compound	symmetry	case	functional	result
trigonal BiCuSI2 (11-20) surface	#156	-	r²SCAN+rVV10	surface energy 0.28 J/m²
GaAsO4	C2221	-	r2SCAN	magnetic moment 0.00 μB per atom
Se4N4	C2/c	(111) surface	r²SCAN+rVV10	surface energy 0.20 J/m²
trigonal ZnTiN2	#156	-	r2SCAN	density 5.54 g/cm³; energy above competing phases 44 meV/atom; cohesive energy 4.95 eV/atom
Ti5MoSn3	P63/mcm	-	r2SCAN	shear modulus 55 GPa; Young's modulus 144 GPa
Y2ZrN3	P63/mmc	(10-12) surface	r2SCAN	surface energy 1.80 J/m²
rhombohedral Hf4Pb2C3	#166	-	r2SCAN	magnetic moment 0.00 μB per atom
tetragonal Mg6NiFeO8	#139	-	r²SCAN+U	volume 9.4 Å³ per atom
orthorhombic ZnTiMoO6 (010) surface	#60	slab: large	the study of adsorption in HSE06 (starting from r²SCAN's structures)	adsorption energy of OH by HSE06 2.50 eV
cubic Li2HgCl4	#227	-	r2SCAN	density 3.86 g/cm³; energy above competing phases 21 meV/atom; cohesive energy 2.76 eV/atom
tetragonal CsCaSb	#129	-	HSE06	calculated band gap 2.35 eV
monoclinic MgSi2B12	#8	-	r2SCAN	bulk modulus 165 GPa
rhombohedral ScHfRe3Al	#160	-	r2SCAN	density 13.19 g/cm³; energy above competing phases 29 meV/atom; cohesive energy 6.57 eV/atom; states at Fermi level 0.50 per eV per atom
monoclinic WRu	#12	-	r2SCAN	magnetic moment 0.00 μB per atom
Ga6Al7Sb13	R3	-	r²SCAN+rVV10	formation energy -0.22 eV per atom
orthorhombic Na3SbO	#36	-	r²SCAN+rVV10	shear modulus 16 GPa; Young's modulus 40 GPa
PdGa2Ir3O12	Cmmm	-	r2SCAN	magnetic moment 0.05 μB per atom
monoclinic In2ThN2	#8	-	r2SCAN	magnetic moment 0.00 μB per atom
tetragonal CuAu2O4	#88	-	r²SCAN+U+rVV10	formation energy -0.39 eV per atom
orthorhombic Cr4GaB4	#47	-	r2SCAN	largest atomic moment 3.24 μB; magnetisation 0.00 T; size of the spin polarisation at Fermi level 0.00 %; lead of parallel spins over the best other order -39 meV per magnetic atom
tetragonal NbSiO4 (310) surface	#141	-	r2SCAN	surface energy 1.04 J/m²
orthorhombic HfNi2Cu4Ga6	#71	-	PBEsol	bulk modulus 144 GPa
tetragonal Fe3Co4Ge (001) surface	#123	slab: large	RPBE	adsorption energy of N by RPBE -0.54 eV
tetragonal MgSnAs2	#115	-	HSE06+D3	formation energy -0.33 eV per atom